[r²SCAN+rVV10] stannite Cu2HgSiTe4 (I-42m), Mn substituting for Hg, 1 in 4: M_tot per cell = 5 μB, max. atomic spin moment m_s = 4.482 μB
[HISS] (010)-oriented SrAuSbSe3 surface (P21/m, monoclinic), slab thickness = 8.0 Å (remark: doubtful: it includes the strain energy of another functional's geometry): surface energy = 0.0 J/m^2
[HSE06] Sr3Ta2O7 (I4/mmm, tetragonal), point defect B_{i}⁰, 24-atom simulation cell, with respect to the elemental phases (remark: doubtful: it includes the strain energy of another functional's geometry): formation enthalpy = 0.6 eV
[LDA] Ba2AgAuAs2 (P-6m2, hexagonal), point defect V_{Au}⁰, 24-atom simulation cell, with respect to the elemental phases (remark: doubtful: it includes the strain energy of another functional's geometry): formation enthalpy = 1.1 eV
[HSE06] La2Ni3Au4 (Fmmm, orthorhombic): V/N = 18 Å³ per atom
[rev-vdW-DF2] Ag2CuAl4 (Imm2, orthorhombic), point defect V_{Al}⁰ (next to 5 Ag, 3 Al and 4 Cu), 35-atom simulation cell, with respect to the elemental phases (remark: doubtful: it includes the strain energy of another functional's geometry): formation enthalpy = 0.7 eV
[r²SCAN+D3(BJ)] TaAu4 (I4/mmm), (110) surface, 8.2 Å film: surface energy = 1.9 J/m^2
[r²SCAN+SOC] Pt3ZrTeSe7 (P3m1, trigonal), point defect Zr_{i}⁰, calculated in a cell of 36 atoms: average DOS within approximately ±0.4 eV of the Fermi level = 0.366 states/eV per atom
[r2SCAN] Zr5TiN6 (C2/m, monoclinic), point defect Nb_{Zr} (site 1 of 3), 1 in every 15 substituted: average DOS within approximately ±0.4 eV of the Fermi level = 0.374 states/eV per atom
[optPBE-vdW] Fe11Si (C2/m): average DOS within approximately ±0.4 eV of the Fermi level = 0.943 states/eV per atom, spin polarisation of the electronic states near the Fermi level = 7.08 %, max. atomic spin moment m_s = 2.370 μB
[PBEsol] Zr3Si2Ge (C2/c, monoclinic): average DOS within approximately ±0.4 eV of the Fermi level = 0.348 states/eV per atom, energy of mixing ΔE_mix (reference states: ZrSi and ZrGe, both in space group Cmcm) = 6.433 meV/atom
[r2SCAN] (010)-oriented Ti4Fe2As3 surface (Amm2, orthorhombic), slab thickness = 5.5 Å (remark: doubtful): surface energy = 1.8 J/m^2